- unsupported (110) nanosheet comprising 6 cationic layers of t-Hf0.5Zr0.5O2 (P42/nmc), cations ordered in alternating Hf and Zr planes, 1 NH3 added to each face of the 26 Å² surface cell, Miller indices for a 3.6 × 3.6 × 5.2 Å cell: HSE06 on r2SCAN+rVV10 geometries (remark: not checked against measurements; it may have no barrier to the lower form; sensitive to the arrangement of H; only metastable) absolute value of the vacuum-level discontinuity across the film 0.00 eV, shift in bulk-based ionization potential from the bare-slab value (averaged over both surfaces) -1.48 eV
- free-standing HfO2 slab (parent phase: monoclinic P21/c, orientation: (010), cation layers: 6), surface loading of 3 H2O for every 26 Å² of each face: r2SCAN+rVV10 (remark: not checked against measurements; some molecules are loosely bound and turn easily; sensitive to the arrangement of H) absolute value of the vacuum-level discontinuity across the film 0.02 eV, shift in bulk-based ionization potential from the bare-slab value (averaged over both surfaces) -2.56 eV
- unsupported (100) nanosheet comprising 8 cationic layers of t-ZrO2 (P42/nmc), indexed in a 3.6 × 3.6 × 5.2 Å basis, double-sided NH3 adsorption, 3 per side per 37 Å² cell: r2SCAN+rVV10 (remark: not checked against measurements; some molecules are loosely bound and turn easily; sensitive to the arrangement of H) absolute value of the vacuum-level discontinuity across the film 0.02 eV
- free-standing rutile (P42/mnm) TiO2(101) slab with 6 cation layers, 2×1 supercell, 3 H2O adsorbed on each surface per 50 Å² cell: r2SCAN on r2SCAN+rVV10 geometries (remark: not checked against measurements; sensitive to the arrangement of H) absolute value of the vacuum-level discontinuity across the film 0.08 eV
- a free-standing (100) film of 6 cation layers cut from rutile (P42/mnm) SnO2, 2×1 cell, with 2 HF taken up on each face per 30 Å² cell: LDA on r2SCAN+rVV10 geometries (remark: not checked against measurements; sensitive to the arrangement of H) absolute value of the vacuum-level discontinuity across the film 0.00 eV
- free-standing (010) nanosheet of β-Ga2O3 (C2/m) containing 10 layers of cations, indexed in a 12.2 × 3.0 × 5.8 Å basis, double-sided HCl adsorption, 3 per side per 69 Å² cell: r2SCAN+rVV10 (remark: not checked against measurements; sensitive to the arrangement of H) absolute value of the vacuum-level discontinuity across the film 0.38 eV
- freestanding (10-10)-oriented film of wurtzite ZnO (P63mc, 6 cation layers thick), 2×1 supercell, 2 H2O adsorbed on each surface per 34 Å² cell: r2SCAN on r2SCAN+rVV10 geometries (remark: not checked against measurements; sensitive to the arrangement of H) absolute value of the vacuum-level discontinuity across the film 0.00 eV
- a free-standing (10-10) film of 6 cation layers cut from wurtzite (P63mc) AlN, 2×1 cell, with 2 HCl taken up on each face per 31 Å² cell: r2SCAN+rVV10 (remark: not checked against measurements; sensitive to the arrangement of H) absolute value of the vacuum-level discontinuity across the film 0.00 eV, shift in bulk-based ionization potential from the bare-slab value (averaged over both surfaces) 2.17 eV
- unsupported (111) thin film of fluorite-structured CeO2 (Fm-3m) with 5 cation layers, surface loading of 5 H2O for every 51 Å² of each face: PBEsol on r2SCAN+rVV10 geometries (remark: not checked against measurements; some molecules are loosely bound and turn easily; sensitive to the arrangement of H) absolute value of the vacuum-level discontinuity across the film 0.00 eV